First-principles data

Task: estimate the HSE06 on r²SCAN geometries result for an In atom (bonded to 5 O; 3.23 Å from the defect) at interstitial H (charge -1; as H on metal; nearest metals Zn at 1.6 Å, Zn at 1.8 Å, Ga at 2.5 Å, Zn at 3.1 Å and In at 3.2 Å) in a-InGaZnO (In:Ga:Zn = 1:3:6) (remark: such values missed their lab check, which had only other elements; a learned potential made the glass; usually not the lowest form at this charge).
Answer: quadrupole coupling C_Q of ¹¹⁵In 227 MHz

Q: What does binary-encounter-Bethe (BEB) theory on Hartree-Fock orbitals with an ωB97M-V threshold give for gaseous ZrCl3(dmae) (name: trichloro(2-dimethylaminoethoxo)zirconium) (remark: not checked against measurements)?
A: The electron-impact ionization rate coefficient (Maxwellian electrons, kT = 2 eV) is 3.4e-16 m³/s, the electron-impact ionization rate coefficient (Maxwellian electrons, kT = 3 eV) is 3.5e-15 m³/s, the electron-impact ionization rate coefficient (Maxwellian electrons, kT = 5 eV) is 2.7e-14 m³/s and the electron-impact ionization rate coefficient (Maxwellian electrons, kT = 10 eV) is 1.6e-13 m³/s.

Q: What does harmonic transition-state theory on RPBE//rev-vdW-DF2 give for the decomposition of chemisorbed or physisorbed CHCHCCHC to surface-bound CHCHCCC and H on Co/Si-terminated CoSi$_{2}$(110)?
A: The log10 of the forward rate constant in s⁻¹ (200 °C) is 1.9, the log10 of the forward rate constant in s⁻¹ (300 °C) is 3.9, the log10 of the forward rate constant in s⁻¹ (400 °C) is 5.3 and the log10 of the backward rate constant in s⁻¹ (300 °C, per site at unit coverages) is 7.5.

Task: estimate the DD-PBE0 on HSE06 geometries result for a defect pair of a C atom occupying an O lattice site and a C atom occupying an O lattice site in baddeleyite (zirconia) (charge +1, spin 1/2, on the O site with 3 Zr at a mean 2.09 Å and the O site with 3 Zr at a mean 2.09 Å, about C1 symmetry, nucleus: Zr with 6 O at 2.04 to 2.29 Å and 1 C at 2.36 Å, 3.27 Å from the atom with the most spin) (remark: hardly checked against measurements for such a metal; the orbital term is left out, and may be large; the isotropic part lacks core polarization).
Answer: axial ⁹¹Zr hyperfine coupling b (A∥ = a + 2b) -4.58 MHz

Q: What does r²SCAN+rVV10//rev-vdW-DF2 give for adsorbed SiHI$_{2}$ on Si-terminated TaSi$_{2}$(10$\bar{1}$2) carrying 7.9 pre-adsorbed Br per nm² (1.53 nm² cell) (remark: the same calculation in rev-vdW-DF2 missed its lab check on clean surfaces; the surface itself rearranges; an adsorbed state may be short-lived; the layer has a lower arrangement that the search missed; may include a further rebuilding of the surface)?
A: The change in adsorption energy from the clean surface (positive if weaker) is 1.59 eV.

Task: estimate the r2SCAN result for a Ga atom (neighbours O at 1.82, 1.89 and 1.89 Å; H at 1.58 Å; nearest metal In at 2.87 Å; 1.58 Å from the defect) at an O vacancy holding one H (charge 0; as H on metal; the missing O was bonded to 1 In and 2 Ga; nearest metals Ga at 1.8 Å, Ga at 1.9 Å, In at 2.5 Å, In at 3.3 Å and Ga at 3.4 Å) in amorphous indium gallium oxide with an atomic In:Ga ratio of 1:2 (remark: a learned potential made the glass; this form is never the stable one in HSE06).
Answer: net s spin on the atom (in its PAW sphere) 0.034 electrons, net p spin on the atom (in its PAW sphere) 0.036 electrons and net d spin on the atom (in its PAW sphere) 0.002 electrons

Q: What does RPBE at r²SCAN's lattice give for a defect pair of a Si atom occupying a Hf lattice site and a Nb atom occupying a Hf lattice site in m-hafnium oxide (charge 0, C1 symmetry)?
A: The mean distance from Si to 3 O neighbours (for the defect's Si) is 1.680 Å.

Task: estimate the PBEsol result for a single Bi atom adsorbed on Ir(100) (remark: the same calculation in r2SCAN+rVV10 missed its lab check on metal adatoms).
Answer: adsorption energy from the free atom (negative if bound) -5.659 eV

Q: What does LAK on r²SCAN geometries give for a Zn atom (bonded to 4 O; 3.15 Å from the defect) at interstitial H (charge -1; as a hydroxyl; nearest metals Zn at 2.5 Å, Zn at 2.5 Å, Zn at 2.5 Å, Zn at 2.6 Å and Zn at 3.1 Å) in amorphous In-Zn oxide (In:Zn = 1:5) (remark: such values missed their lab check; a learned potential made the glass; it may ionize in a larger cell; metals trap two of the electrons, and in HSE06 such forms are almost never as stable as charge +1)?
A: The quadrupole coupling C_Q of ⁶⁷Zn is 16.3 MHz.

Task: estimate the LDA result for (Mg, Hf) co-doped layered hexagonal Al$_{0.75}$Sc$_{0.25}$N with 4.17% Mg and 4.17% Hf on the cation sites, layers held flat (stress-free, one quasi-random Al32Sc12Hf2Mg2N48 cell) (remark: not checked against measurements).
Answer: lattice constant a 3.404 Å and lattice constant c 4.234 Å

Task: estimate the r²SCAN+rVV10//rev-vdW-DF2 result for the reaction Zr(CH3)2Cp2* → Zr(CH2)(CH3)Cp2* + H* on Al-terminated D023-ZrAl3(110) (remark: the same calculation in rev-vdW-DF2 missed its lab check; the barrier may be too low, as DFT didn't follow the whole path).
Answer: activation barrier from the adsorbed reactant 1.06 eV and energy of the transition state relative to the gas-phase reactant 0.20 eV

Task: estimate the RPBE//r²SCAN+rVV10 result for the reaction O-SnI3* + H2O → O-SnI2(OH)* + HI (co-reactant's ligand exchange; following O-H* + SnI4 → O-SnI3* + HI; the grafted Sn is bonded to one O and two OH of the surface) on β-Ga$_{2}$O$_{3}$(010), hydroxylated, terminal OH 5.8 nm⁻², bridging OH 5.8 nm⁻² (1.37 nm² cell) (remark: r2SCAN+rVV10 missed its lab check on barriers; a higher saddle may lie on the way; the barrier may be largely the molecule's release from another site; the saddle covers only part of the step).
Answer: activation barrier (from the adsorbed state) 1.13 eV, transition-state energy (relative to the separated reactants) 0.88 eV and overall barrier (largest rise from any state to a later one, desorption included) 1.13 eV

Task: estimate the r²SCAN + T-matrix and Boltzmann transport result for interstitial Cu in AlSb (F-43m) (charge +1, no free-carrier scattering, 1e20 defects/cm³) (remark: this method missed its lab check on dopants that give free carriers; the defect's scattering is probably a little low).
Answer: reduction of the lattice thermal conductivity at 300 K 52 % and added thermal resistivity at 300 K 17 m K/kW

Task: estimate the r²SCAN+rVV10 result for the band of the antisymmetric C-H stretch of CH3 bonded to C (2 modes per cell) at the reacting site after the step (O)2Hf(NEtMe)2* + H2O → (O)2Hf(NEtMe)(OH)* + HNEtMe (earlier: Hf(NEtMe)4 binds at O-H and loses NEtMe as HNEtMe, then the grafted group loses NEtMe as HNEtMe to another O-H) on a-SiO$_{2}$ terminated by OH at an areal density of 4.1 nm⁻² (1.5 nm² cell) (remark: one small patch, and a learned potential made the glass; the product may have lower forms).
Answer: mean length of the stretching bonds 1.093 Å and Cartesian force constant between the bond's two atoms (along the bond) 30.0 eV/Å²

Task: estimate the rev-vdW-DF2 result for the band of the symmetric Si-H stretch of SiH3 bonded to Si (one mode per cell) at the reacting site after the step Si2H6(g) → SiH3* + SiH3* (at the two atoms of one dimer (bare Si and bare C)) on (2×1) Si(001) with H termination everywhere else (2.4 nm² cell) (remark: the product may have lower forms).
Answer: harmonic wavenumber 2116 cm-1

Task: estimate the ωB97M-V//ωB97X-D3(BJ) result for the gas-phase dissociative electron attachment e⁻ + Ti(OMe)4(AsH3) → Ti(OMe)3(AsH3) + OCH3⁻ (remark: not checked against measurements).
Answer: thermochemical threshold energy at 0 K 2.48 eV